Computed values

Calculations on the S + Mn system (two neutral atoms in free space) (lowest electronic state found, relative to the separate atoms) with scalar-relativistic ωB97M-V (remark: not checked against measurements) yield a two-body interaction energy at 1.1 Å separation of 39.30 eV, a two-body interaction energy at 1.2 Å separation of 24.70 eV, a two-body interaction energy at 1.3 Å separation of 15.09 eV, a two-body interaction energy at 1.4 Å separation of 8.598 eV, a two-body interaction energy at 1.5 Å separation of 4.218 eV and a two-body interaction energy at 1.6 Å separation of 1.236 eV.

With scalar-relativistic ωB97M-V, we obtain for the Be + V system (two neutral atoms in free space) (lowest electronic state found, relative to the separate atoms) (remark: not checked against measurements) a two-body interaction energy at 0.7 Å separation of 86.43 eV, a two-body interaction energy at 0.8 Å separation of 50.99 eV, a two-body interaction energy at 0.9 Å separation of 30.25 eV, a two-body interaction energy at 1 Å separation of 18.48 eV, a two-body interaction energy at 1.1 Å separation of 11.92 eV and a two-body interaction energy at 1.2 Å separation of 8.250 eV.

With scalar-relativistic Hartree-Fock, we obtain for the Pd + Ta system (two neutral atoms in free space) (lowest electronic state found, relative to the separate atoms) (remark: not checked against measurements) a two-body interaction energy at 0.4 Å separation of 7577.5 eV, a two-body interaction energy at 0.45 Å separation of 5245.5 eV, a two-body interaction energy at 0.5 Å separation of 3690.2 eV, a two-body interaction energy at 0.6 Å separation of 1973.4 eV, a two-body interaction energy at 0.7 Å separation of 1124.7 eV and a two-body interaction energy at 0.8 Å separation of 654.5 eV.

Calculations on the Nb + Tc system (two neutral atoms in free space) (lowest electronic state found, relative to the separate atoms) with scalar-relativistic LDA (remark: not checked against measurements) yield a two-body interaction energy at 0.7 Å separation of 851.4 eV, a two-body interaction energy at 0.8 Å separation of 507.1 eV, a two-body interaction energy at 0.9 Å separation of 296.1 eV, a two-body interaction energy at 1 Å separation of 171.8 eV, a two-body interaction energy at 1.1 Å separation of 98.77 eV and a two-body interaction energy at 1.2 Å separation of 55.01 eV.

Calculations on an isolated pair of neutral Xe and Re atoms (lowest electronic state found, relative to the separate atoms) with scalar-relativistic ωB97M-V (remark: not checked against measurements; lacks spin-orbit coupling, which matters here) yield a two-body interaction energy at 2 Å separation of 6.961 eV, a two-body interaction energy at 2.2 Å separation of 3.658 eV, a two-body interaction energy at 2.4 Å separation of 2.000 eV, a two-body interaction energy at 2.6 Å separation of 1.179 eV, a two-body interaction energy at 2.8 Å separation of 0.715 eV and a two-body interaction energy at 3 Å separation of 0.424 eV.

Calculations on an isolated pair of neutral W and Tl atoms (lowest electronic state found, relative to the separate atoms) with scalar-relativistic LDA (remark: not checked against measurements; lacks spin-orbit coupling, which matters here) yield a two-body interaction energy at 2 Å separation of 3.128 eV, a two-body interaction energy at 2.2 Å separation of -0.256 eV, a two-body interaction energy at 2.4 Å separation of -1.858 eV and a two-body interaction energy at 2.6 Å separation of -2.484 eV.

Calculations on the Ni + Ta system (two neutral atoms in free space) (lowest electronic state found, relative to the separate atoms) with scalar-relativistic MP2 (remark: not checked against measurements; lacks spin-orbit coupling, which matters here; far from CCSD(T), as second order isn't enough) yield a two-body interaction energy at 1.3 Å separation of 23.04 eV, a two-body interaction energy at 1.4 Å separation of 11.23 eV, a two-body interaction energy at 1.5 Å separation of 4.257 eV, a two-body interaction energy at 1.6 Å separation of 1.143 eV, a two-body interaction energy at 1.8 Å separation of -3.833 eV and a two-body interaction energy at 2 Å separation of -4.745 eV.

Calculations on an isolated pair of neutral S and Sb atoms (lowest electronic state found, relative to the separate atoms) with scalar-relativistic LDA (remark: not checked against measurements) yield a two-body interaction energy at 0.25 Å separation of 8576.3 eV, a two-body interaction energy at 0.3 Å separation of 5723.8 eV, a two-body interaction energy at 0.35 Å separation of 3923.5 eV, a two-body interaction energy at 0.4 Å separation of 2751.2 eV, a two-body interaction energy at 0.45 Å separation of 1990.8 eV and a two-body interaction energy at 0.5 Å separation of 1482.6 eV.

With scalar-relativistic CCSD(T), we obtain for a pair of neutral Na atoms in vacuum (lowest electronic state found, relative to the separate atoms) (remark: not checked against measurements) a two-body interaction energy at 0.35 Å separation of 847.7 eV, a two-body interaction energy at 0.4 Å separation of 598.9 eV, a two-body interaction energy at 0.45 Å separation of 436.0 eV, a two-body interaction energy at 0.5 Å separation of 327.3 eV, a two-body interaction energy at 0.6 Å separation of 202.6 eV and a two-body interaction energy at 0.7 Å separation of 141.7 eV.

With scalar-relativistic r²SCAN, we obtain for the K + Ta system (two neutral atoms in free space) (lowest electronic state found, relative to the separate atoms) (remark: not checked against measurements; lacks spin-orbit coupling, which matters here) a two-body interaction energy at 1 Å separation of 143.4 eV, a two-body interaction energy at 1.1 Å separation of 93.84 eV, a two-body interaction energy at 1.2 Å separation of 62.29 eV, a two-body interaction energy at 1.3 Å separation of 41.66 eV, a two-body interaction energy at 1.4 Å separation of 27.97 eV and a two-body interaction energy at 1.5 Å separation of 18.75 eV.

With scalar-relativistic r²SCAN, we obtain for the Sb + Tl system (two neutral atoms in free space) (lowest electronic state found, relative to the separate atoms) (remark: not checked against measurements; lacks spin-orbit coupling, which matters here) a two-body interaction energy at 2 Å separation of 3.717 eV, a two-body interaction energy at 2.2 Å separation of 0.769 eV, a two-body interaction energy at 2.4 Å separation of -0.732 eV and a two-body interaction energy at 2.6 Å separation of -1.299 eV.

Calculations on an isolated pair of neutral B and Hf atoms (lowest electronic state found, relative to the separate atoms) with scalar-relativistic r²SCAN (remark: not checked against measurements) yield a two-body interaction energy at 0.45 Å separation of 771.0 eV, a two-body interaction energy at 0.5 Å separation of 560.4 eV and a two-body interaction energy at 0.6 Å separation of 314.1 eV.

Calculations on the Lu + Ir system (two neutral atoms in free space) (lowest electronic state found, relative to the separate atoms) with scalar-relativistic MP2 (remark: not checked against measurements; lacks spin-orbit coupling, which matters here) yield a two-body interaction energy at 1.1 Å separation of 156.3 eV.

With scalar-relativistic PBE0, we obtain for the Si + Pb system (two neutral atoms in free space) (lowest electronic state found, relative to the separate atoms) (remark: not checked against measurements) a two-body interaction energy at 0.25 Å separation of 10673.5 eV, a two-body interaction energy at 0.3 Å separation of 6860.7 eV, a two-body interaction energy at 0.35 Å separation of 4638.0 eV, a two-body interaction energy at 0.4 Å separation of 3242.6 eV, a two-body interaction energy at 0.45 Å separation of 2315.1 eV and a two-body interaction energy at 0.5 Å separation of 1686.9 eV.

With scalar-relativistic CCSD(T), we obtain for the Ti + Nb system (two neutral atoms in free space) (lowest electronic state found, relative to the separate atoms) (remark: not checked against measurements) a two-body interaction energy at 0.9 Å separation of 179.5 eV, a two-body interaction energy at 1 Å separation of 109.1 eV, a two-body interaction energy at 1.1 Å separation of 65.86 eV, a two-body interaction energy at 1.2 Å separation of 39.01 eV, a two-body interaction energy at 1.3 Å separation of 22.07 eV and a two-body interaction energy at 1.4 Å separation of 11.40 eV.

With scalar-relativistic CCSD(T), we obtain for the Cr + As system (two neutral atoms in free space) (lowest electronic state found, relative to the separate atoms) (remark: not checked against measurements) a two-body interaction energy at 0.9 Å separation of 168.2 eV, a two-body interaction energy at 1 Å separation of 105.7 eV, a two-body interaction energy at 1.1 Å separation of 67.07 eV, a two-body interaction energy at 1.2 Å separation of 42.43 eV, a two-body interaction energy at 1.3 Å separation of 26.81 eV and a two-body interaction energy at 1.5 Å separation of 9.822 eV.